Relaxed structures from a DFT study of these cases:
- the reaction Al(NH2)2* + F* + NH3(g) → Al(NH2)3* + HF(g) at a top Al atom (originally bonded to 3 F and 3 O) on fluorinated α-Al2O3(0001), with 10.2 F per nm²
- the reaction Al(NH2)3* → Al vacancy + Al(NH2)3(g) at a top Al atom (originally bonded to 3 F and 3 O) on fluorinated α-Al2O3(0001), with 10.2 F per nm²
- the reaction Al* + 3 F* → Al vacancy + AlF3(g) at a top Al atom (originally bonded to 3 F and 3 O) on fluorinated α-Al2O3(0001), with 10.2 F per nm²
- the reaction Al* + 3 F* + 3 NH3(g) → Al vacancy + Al(NH2)3(g) + 3 HF(g) at a top Al atom (originally bonded to 3 F and 3 O) on fluorinated α-Al2O3(0001), with 10.2 F per nm²
- a top Al atom (originally bonded to 3 F and 3 O) carrying 2 NH2 (the surface has 2 F fewer) on fluorinated α-Al2O3(0001), with 10.2 F per nm²
- a top Al atom (originally bonded to 3 F and 3 O) carrying 3 NH2 (the surface has 3 F fewer) on fluorinated α-Al2O3(0001), with 10.2 F per nm²

They can include metastable forms and reference structures, such as a clean host or a free molecule. Learned potentials proposed many of the starting structures, and made any amorphous part.

A slab (Al56F25H6N3O70), relaxed in r2SCAN+rVV10 with the first 42 atoms held:
160
Lattice="12.5758 0 0 -6.2879 10.891 0 0 0 30" pbc="T T F"
F 8.126 1.446 6.001
F 3.639 3.002 6.001
F -0.848 4.56 6
F 7.23 6.113 6.001
F 2.74 7.672 6
F -1.755 9.225 6
F 6.331 10.783 6
Al 0.031 0.167 7.603
Al 8.114 1.724 7.604
Al 3.624 3.28 7.603
Al -0.867 4.836 7.604
Al 7.217 6.391 7.604
Al 2.726 7.947 7.604
Al -1.766 9.503 7.603
F 8.436 0.029 8.319
F 3.944 1.584 8.319
F -0.547 3.14 8.318
F 7.538 4.697 8.318
F 3.046 6.253 8.318
F -1.445 7.808 8.318
F 6.639 9.364 8.318
O 11.106 0.622 8.385
O 1.325 1.072 8.357
O 6.614 2.178 8.385
O 9.409 2.628 8.357
O 2.123 3.734 8.385
O 4.918 4.184 8.357
O -2.368 5.29 8.385
O 0.427 5.74 8.357
O 5.716 6.846 8.385
O -4.065 7.295 8.357
O 1.225 8.402 8.385
O 4.02 8.852 8.357
O -3.267 9.957 8.384
O -0.472 10.407 8.357
Al 5.508 1.033 9.221
Al 1.017 2.589 9.221
Al 9.102 4.145 9.221
Al 4.61 5.701 9.221
Al 0.118 7.257 9.221
Al -4.372 8.813 9.221
Al 3.712 10.369 9.221
Al 2.663 0.468 9.547
Al 10.749 2.027 9.532
Al 1.77 5.14 9.539
Al -2.725 6.697 9.539
Al 5.359 8.251 9.539
Al 0.867 9.804 9.545
Al 6.248 3.576 9.551
O -0.214 1.681 10.443
O 4.294 0.104 10.488
O 6.807 0.521 10.496
O 9.612 0.901 10.458
O 2.333 2.081 10.488
O 5.107 2.449 10.49
O 7.88 3.219 10.466
O 10.405 3.643 10.485
O 0.631 4.019 10.465
O 3.396 4.772 10.478
O 5.916 5.189 10.491
O 8.717 5.57 10.458
O -1.097 6.339 10.464
O 1.428 6.748 10.484
O 4.224 7.119 10.462
O 6.987 7.89 10.456
O -3.066 8.312 10.496
O -0.266 8.687 10.478
O 2.494 9.442 10.464
O 5.01 9.862 10.478
O -4.759 10.239 10.475
Al -0.01 0.021 11.3
Al 8.105 1.557 11.281
Al 3.593 3.12 11.332
Al -0.885 4.688 11.293
Al 7.209 6.244 11.285
Al 2.716 7.786 11.29
Al -1.778 9.338 11.321
Al 0.872 2.62 11.793
Al 8.99 4.144 11.804
Al 4.488 5.689 11.816
Al -0.003 7.25 11.823
Al -4.503 8.824 11.825
Al 3.587 10.358 11.819
Al 5.366 1.019 11.854
O 8.363 0.133 12.631
O 11.149 0.499 12.633
O 1.037 0.98 12.564
O 6.658 2.071 12.637
O 9.187 2.486 12.637
O -0.634 3.257 12.64
O 2.198 3.587 12.634
O 7.488 4.827 12.625
O -2.312 5.19 12.62
O 0.218 5.586 12.644
O 2.98 6.345 12.647
O 5.77 6.732 12.618
O 8.294 7.164 12.637
O -1.508 7.924 12.65
O 1.286 8.284 12.623
O 3.8 8.693 12.642
O 6.539 9.472 12.605
O 4.719 4.007 12.665
O -3.178 9.878 12.656
O -0.702 10.28 12.737
O 3.88 1.62 12.763
Al 2.499 0.558 13.496
Al 6.37 3.714 13.502
Al 10.822 2.107 13.566
Al 1.855 5.194 13.566
Al -2.648 6.801 13.575
Al 5.431 8.357 13.558
Al 0.962 9.895 13.587
Al 7.99 1.567 13.865
Al -1.01 4.66 13.884
Al 7.091 6.263 13.886
Al 2.586 7.756 13.881
Al -1.892 9.348 13.947
Al 3.583 3.048 13.995
Al 6.21 10.86 13.957
O 6.978 0.4 14.738
O 2.382 1.935 14.744
O 7.649 3.087 14.737
O 10.444 3.528 14.719
O 3.171 4.623 14.747
O 5.983 5.093 14.7
O 1.487 6.607 14.727
O 6.753 7.764 14.744
O -3.018 8.179 14.709
O 5.04 9.738 14.739
O -4.772 10.422 14.687
F 9.556 1.02 14.784
O -0.443 1.528 14.753
F 0.553 4.088 14.807
F 8.64 5.677 14.794
O -1.31 6.17 14.761
F 4.14 7.217 14.826
F -0.292 8.738 14.787
O 2.286 9.263 14.757
N 4.937 2.547 15.449
Al -4.545 8.804 15.399
Al 0.868 2.384 15.503
Al 8.95 3.991 15.496
Al 4.469 5.538 15.47
Al -0.006 7.061 15.504
Al 3.546 10.212 15.497
N -1.982 10.59 15.484
H 3.446 0.214 15.68
H 5.636 3.202 15.805
Al 5.773 0.859 15.915
H 4.201 2.618 16.161
H -2.008 9.887 16.231
F -4.394 8.934 17.036
F 0.953 2.639 17.115
F 8.898 4.217 17.109
F 4.499 5.614 17.101
F -0.039 7.364 17.108
F 3.438 10.503 17.102
N 6.4 0.9 17.559
H 7.254 0.436 17.834
H 5.967 1.29 18.381

A slab (Al56F25H6N3O70), relaxed in r2SCAN+rVV10 with the first 42 atoms held:
160
Lattice="12.5758 0 0 -6.2879 10.891 0 0 0 30" pbc="T T F"
F 8.126 1.446 6.001
F 3.639 3.002 6.001
F -0.848 4.56 6
F 7.23 6.113 6.001
F 2.74 7.672 6
F -1.755 9.225 6
F 6.331 10.783 6
Al 0.031 0.167 7.603
Al 8.114 1.724 7.604
Al 3.624 3.28 7.603
Al -0.867 4.836 7.604
Al 7.217 6.391 7.604
Al 2.726 7.947 7.604
Al -1.766 9.503 7.603
F 8.436 0.029 8.319
F 3.944 1.584 8.319
F -0.547 3.14 8.318
F 7.538 4.697 8.318
F 3.046 6.253 8.318
F -1.445 7.808 8.318
F 6.639 9.364 8.318
O 11.106 0.622 8.385
O 1.325 1.072 8.357
O 6.614 2.178 8.385
O 9.409 2.628 8.357
O 2.123 3.734 8.385
O 4.918 4.184 8.357
O -2.368 5.29 8.385
O 0.427 5.74 8.357
O 5.716 6.846 8.385
O -4.065 7.295 8.357
O 1.225 8.402 8.385
O 4.02 8.852 8.357
O -3.267 9.957 8.384
O -0.472 10.407 8.357
Al 5.508 1.033 9.221
Al 1.017 2.589 9.221
Al 9.102 4.145 9.221
Al 4.61 5.701 9.221
Al 0.118 7.257 9.221
Al -4.372 8.813 9.221
Al 3.712 10.369 9.221
Al 2.671 0.474 9.544
Al 10.746 2.028 9.538
Al 1.766 5.135 9.546
Al -2.729 6.694 9.54
Al 5.364 8.249 9.533
Al 0.865 9.808 9.544
Al 6.25 3.58 9.552
O 6.992 7.89 10.447
O 4.301 0.113 10.477
O 6.814 0.52 10.495
O 9.608 0.904 10.467
O -0.204 1.675 10.459
O 2.325 2.089 10.489
O 5.121 2.452 10.49
O 7.877 3.222 10.465
O 10.411 3.639 10.486
O 0.623 4.015 10.482
O 3.384 4.777 10.467
O 5.914 5.197 10.476
O 8.715 5.567 10.47
O -1.102 6.333 10.477
O 1.42 6.749 10.495
O 4.223 7.124 10.459
O -3.055 8.305 10.478
O -0.268 8.683 10.481
O 2.493 9.441 10.466
O 5.016 9.86 10.471
O -4.749 10.244 10.459
Al 0.021 0.011 11.279
Al 8.085 1.568 11.301
Al 3.606 3.121 11.324
Al -0.897 4.68 11.305
Al 7.195 6.24 11.296
Al 2.719 7.783 11.286
Al -1.785 9.35 11.295
Al 0.89 2.598 11.813
Al 8.937 4.171 11.821
Al 4.491 5.687 11.809
Al -0.012 7.244 11.826
Al -4.475 8.812 11.807
Al 3.595 10.356 11.793
Al 5.366 1.047 11.875
O 8.391 0.143 12.648
O 11.187 0.489 12.588
O 1.085 0.978 12.643
O 9.19 2.527 12.623
O 4.689 4.053 12.63
O 7.427 4.803 12.642
O 2.98 6.368 12.643
O 5.771 6.738 12.604
O 8.306 7.164 12.619
O 1.283 8.294 12.636
O 3.799 8.705 12.642
O 6.572 9.469 12.569
O -3.168 9.846 12.605
O 3.841 1.667 12.701
O 6.694 2.046 12.677
O -0.637 3.228 12.699
O 2.168 3.614 12.657
O -2.312 5.15 12.657
O 0.208 5.579 12.664
O -1.503 7.906 12.675
O -0.666 10.283 12.717
Al 10.75 2.046 13.457
Al 5.472 8.34 13.515
Al 0.973 9.903 13.527
Al 1.859 5.238 13.555
Al -2.683 6.791 13.626
Al 2.64 0.527 13.655
Al 6.293 3.668 13.666
Al 8.062 1.632 13.925
Al 3.55 3.102 13.93
Al -1.03 4.656 13.912
Al 7.103 6.237 13.885
Al 2.608 7.784 13.888
Al -1.887 9.331 13.881
Al 6.282 10.839 13.878
F 7.015 0.399 14.722
F 5.088 2.746 14.749
F 8.694 5.702 14.653
O 1.481 6.653 14.722
O 6.787 7.77 14.709
O 5.096 9.724 14.651
O -4.785 10.438 14.734
F -2.228 10.826 14.739
O 9.629 1.12 14.784
O -0.476 1.497 14.793
O 2.413 2.013 14.825
O 7.695 3.136 14.797
O 3.162 4.65 14.762
O 5.982 5.149 14.755
O -1.302 6.178 14.783
F 4.135 7.24 14.832
O -2.992 8.232 14.758
F -0.328 8.831 14.848
O 2.281 9.307 14.787
O 10.529 3.497 14.936
F 0.557 4.114 14.866
Al 3.612 10.304 15.311
Al 0.885 2.435 15.447
Al -4.545 8.817 15.422
Al 4.466 5.55 15.498
Al -0.019 7.122 15.481
Al 8.905 3.982 15.77
Al 10.798 1.897 16.173
N 10.629 0.045 16.951
F 8.792 5.142 16.975
N -0.071 2.571 17.073
N 9.322 2.611 17.116
F 4.378 5.751 17.127
F 0.037 7.262 17.117
F -4.686 8.957 17.071
H 5.166 10.374 17.157
H 8.547 1.973 17.261
H -0.104 3.497 17.492
H 10.092 0.088 17.809
H 0.211 1.946 17.823
H 9.442 3.115 17.988

A slab (Al56F25H6N3O70), relaxed in r2SCAN+rVV10 with the first 42 atoms held:
160
Lattice="12.5758 0 0 -6.2879 10.891 0 0 0 30" pbc="T T F"
F 8.126 1.446 6.001
F 3.639 3.002 6.001
F -0.848 4.56 6
F 7.23 6.113 6.001
F 2.74 7.672 6
F -1.755 9.225 6
F 6.331 10.783 6
Al 0.031 0.167 7.603
Al 8.114 1.724 7.604
Al 3.624 3.28 7.603
Al -0.867 4.836 7.604
Al 7.217 6.391 7.604
Al 2.726 7.947 7.604
Al -1.766 9.503 7.603
F 8.436 0.029 8.319
F 3.944 1.584 8.319
F -0.547 3.14 8.318
F 7.538 4.697 8.318
F 3.046 6.253 8.318
F -1.445 7.808 8.318
F 6.639 9.364 8.318
O 11.106 0.622 8.385
O 1.325 1.072 8.357
O 6.614 2.178 8.385
O 9.409 2.628 8.357
O 2.123 3.734 8.385
O 4.918 4.184 8.357
O -2.368 5.29 8.385
O 0.427 5.74 8.357
O 5.716 6.846 8.385
O -4.065 7.295 8.357
O 1.225 8.402 8.385
O 4.02 8.852 8.357
O -3.267 9.957 8.384
O -0.472 10.407 8.357
Al 5.508 1.033 9.221
Al 1.017 2.589 9.221
Al 9.102 4.145 9.221
Al 4.61 5.701 9.221
Al 0.118 7.257 9.221
Al -4.372 8.813 9.221
Al 3.712 10.369 9.221
Al 2.671 0.474 9.544
Al 10.746 2.028 9.538
Al 1.766 5.135 9.546
Al -2.729 6.694 9.54
Al 5.364 8.249 9.533
Al 0.865 9.808 9.544
Al 6.25 3.58 9.552
O 6.992 7.89 10.447
O 4.301 0.113 10.477
O 6.814 0.521 10.495
O 9.608 0.904 10.467
O -0.204 1.675 10.459
O 2.325 2.089 10.489
O 5.121 2.452 10.49
O 7.877 3.222 10.465
O 10.411 3.639 10.486
O 0.622 4.015 10.482
O 3.384 4.777 10.467
O 5.914 5.197 10.475
O 8.715 5.567 10.47
O -1.102 6.333 10.477
O 1.42 6.749 10.494
O 4.223 7.124 10.459
O -3.055 8.305 10.478
O -0.267 8.683 10.481
O 2.493 9.441 10.466
O 5.016 9.86 10.471
O -4.749 10.244 10.459
Al 0.021 0.011 11.279
Al 8.085 1.568 11.301
Al 3.606 3.12 11.324
Al -0.897 4.68 11.305
Al 7.195 6.24 11.296
Al 2.719 7.783 11.286
Al -1.785 9.35 11.295
Al 0.89 2.598 11.813
Al 8.937 4.171 11.821
Al 4.491 5.687 11.809
Al -0.012 7.244 11.826
Al -4.475 8.812 11.807
Al 3.595 10.356 11.793
Al 5.366 1.047 11.875
O 8.391 0.143 12.648
O 11.187 0.489 12.588
O 1.085 0.978 12.643
O 9.19 2.527 12.623
O 4.689 4.053 12.629
O 7.427 4.803 12.642
O 2.98 6.368 12.643
O 5.771 6.738 12.604
O 8.306 7.164 12.619
O 1.283 8.294 12.636
O 3.799 8.705 12.642
O 6.572 9.469 12.569
O -3.168 9.846 12.605
O 3.841 1.667 12.701
O 6.694 2.046 12.677
O -0.637 3.228 12.699
O 2.168 3.614 12.657
O -2.312 5.15 12.657
O 0.208 5.579 12.664
O -1.503 7.906 12.675
O -0.666 10.283 12.717
Al 10.75 2.046 13.457
Al 5.472 8.34 13.515
Al 0.973 9.903 13.527
Al 1.859 5.238 13.555
Al -2.683 6.791 13.626
Al 2.64 0.527 13.655
Al 6.293 3.668 13.666
Al 8.062 1.632 13.925
Al 3.551 3.102 13.93
Al -1.03 4.656 13.913
Al 7.103 6.237 13.885
Al 2.608 7.784 13.888
Al -1.887 9.331 13.881
Al 6.282 10.839 13.878
F 7.015 0.399 14.722
F 5.088 2.747 14.749
F 8.694 5.702 14.653
O 1.481 6.653 14.722
O 6.787 7.77 14.709
O 5.096 9.724 14.651
O -4.785 10.438 14.734
F -2.228 10.826 14.739
O 9.629 1.12 14.784
O -0.476 1.497 14.793
O 2.413 2.013 14.825
O 7.695 3.136 14.797
O 3.162 4.651 14.762
O 5.982 5.149 14.755
O -1.302 6.178 14.783
F 4.135 7.24 14.832
O -2.992 8.232 14.758
F -0.328 8.831 14.848
O 2.281 9.307 14.787
O 10.529 3.497 14.936
F 0.557 4.114 14.866
Al 3.612 10.304 15.311
Al 0.885 2.435 15.447
Al -4.546 8.817 15.422
Al 4.467 5.55 15.498
Al -0.019 7.122 15.481
Al 8.905 3.982 15.77
Al 10.798 1.897 16.173
N 10.629 0.044 16.951
F 8.791 5.142 16.975
N -0.07 2.569 17.073
N 9.323 2.611 17.116
F 4.378 5.751 17.127
F 0.036 7.263 17.117
F -4.687 8.957 17.071
H 5.165 10.374 17.157
H 8.547 1.973 17.261
H -0.103 3.493 17.497
H 10.092 0.088 17.809
H 0.212 1.94 17.821
H 9.443 3.116 17.987

A slab (Al56F25H6N3O70), relaxed in r2SCAN+rVV10 with the first 42 atoms held:
160
Lattice="12.5758 0 0 -6.2879 10.891 0 0 0 30" pbc="T T F"
F 8.126 1.446 6.001
F 3.639 3.002 6.001
F -0.848 4.56 6
F 7.23 6.113 6.001
F 2.74 7.672 6
F -1.755 9.225 6
F 6.331 10.783 6
Al 0.031 0.167 7.603
Al 8.114 1.724 7.604
Al 3.624 3.28 7.603
Al -0.867 4.836 7.604
Al 7.217 6.391 7.604
Al 2.726 7.947 7.604
Al -1.766 9.503 7.603
F 8.436 0.029 8.319
F 3.944 1.584 8.319
F -0.547 3.14 8.318
F 7.538 4.697 8.318
F 3.046 6.253 8.318
F -1.445 7.808 8.318
F 6.639 9.364 8.318
O 11.106 0.622 8.385
O 1.325 1.072 8.357
O 6.614 2.178 8.385
O 9.409 2.628 8.357
O 2.123 3.734 8.385
O 4.918 4.184 8.357
O -2.368 5.29 8.385
O 0.427 5.74 8.357
O 5.716 6.846 8.385
O -4.065 7.295 8.357
O 1.225 8.402 8.385
O 4.02 8.852 8.357
O -3.267 9.957 8.384
O -0.472 10.407 8.357
Al 5.508 1.033 9.221
Al 1.017 2.589 9.221
Al 9.102 4.145 9.221
Al 4.61 5.701 9.221
Al 0.118 7.257 9.221
Al -4.372 8.813 9.221
Al 3.712 10.369 9.221
Al 2.662 0.467 9.546
Al 10.751 2.026 9.539
Al 6.256 3.582 9.542
Al 1.757 5.136 9.546
Al -2.725 6.696 9.537
Al 5.361 8.252 9.538
Al 0.865 9.806 9.545
O 6.987 7.89 10.445
O 4.297 0.116 10.484
O 6.811 0.525 10.495
O 9.612 0.904 10.466
O -0.206 1.671 10.462
O 2.33 2.08 10.486
O 5.121 2.454 10.483
O 7.876 3.219 10.463
O 10.408 3.642 10.49
O 0.614 4.011 10.473
O 3.391 4.775 10.47
O 5.911 5.192 10.485
O 8.72 5.569 10.459
O -1.101 6.334 10.473
O 1.422 6.748 10.49
O 4.22 7.122 10.463
O -3.058 8.305 10.476
O -0.27 8.684 10.48
O 2.491 9.444 10.466
O 5.012 9.863 10.48
O -4.753 10.24 10.462
Al 0.019 0.005 11.315
Al 8.098 1.562 11.289
Al 3.605 3.117 11.276
Al -0.892 4.684 11.321
Al 7.206 6.252 11.283
Al 2.713 7.787 11.288
Al -1.791 9.343 11.302
Al 0.852 2.584 11.82
Al 8.981 4.163 11.8
Al 4.48 5.695 11.817
Al -0.02 7.246 11.824
Al -4.484 8.822 11.818
Al 3.601 10.362 11.808
Al 5.359 1.03 11.865
O 8.37 0.142 12.639
O 11.182 0.501 12.616
O 1.077 0.966 12.635
O 9.178 2.521 12.625
O 2.139 3.645 12.594
O 7.46 4.825 12.593
O 2.968 6.359 12.647
O 5.766 6.728 12.613
O 8.296 7.169 12.618
O 1.281 8.287 12.63
O 3.796 8.703 12.645
O 6.567 9.47 12.583
O -3.171 9.85 12.608
O 6.662 2.05 12.675
O -0.652 3.234 12.697
O 4.695 4.006 12.657
O -2.308 5.155 12.655
O 0.2 5.591 12.658
O -1.512 7.907 12.67
O -0.671 10.279 12.713
O 3.871 1.677 12.751
Al 10.763 2.057 13.522
Al 6.377 3.716 13.488
Al 5.474 8.358 13.527
Al 0.961 9.888 13.528
Al 1.808 5.253 13.571
Al -2.686 6.782 13.627
Al 2.609 0.511 13.686
Al 3.35 3.107 13.829
Al 8.06 1.607 13.91
Al -1.039 4.634 13.945
Al 7.09 6.239 13.887
Al 2.606 7.78 13.89
Al -1.9 9.324 13.888
Al 12.564 0.006 13.956
F 8.662 5.688 14.636
F 6.99 0.397 14.711
O 2.346 1.992 14.739
O 3.184 4.623 14.72
O 5.951 5.058 14.697
O 1.48 6.655 14.733
O 6.763 7.743 14.73
O 5.09 9.726 14.667
O -4.787 10.397 14.744
F -2.226 10.82 14.749
O 9.611 1.097 14.776
O 7.596 3.108 14.757
F 0.548 4.142 14.844
O -1.309 6.177 14.784
F 4.129 7.22 14.823
O -3.002 8.218 14.754
F -0.331 8.826 14.831
O 2.268 9.303 14.777
O -0.446 1.537 14.886
O 10.45 3.494 14.903
Al 3.598 10.287 15.329
Al -4.555 8.787 15.441
Al 4.463 5.532 15.486
Al -0.027 7.114 15.496
Al 1.03 2.563 15.816
Al 8.838 3.932 15.758
Al 10.745 1.864 16.213
F 8.749 5.104 16.947
N 10.548 0.004 16.981
N 9.153 2.523 17.049
F 2.097 3.195 16.961
H 8.371 1.88 17.11
F 4.479 5.779 17.101
F 0.011 7.318 17.122
F -4.68 8.884 17.089
N -0.406 2.651 17.173
H 5.087 10.355 17.227
H -0.479 3.62 17.477
H 9.979 0.054 17.819
H -0.078 2.167 18.004
H 9.234 2.964 17.959
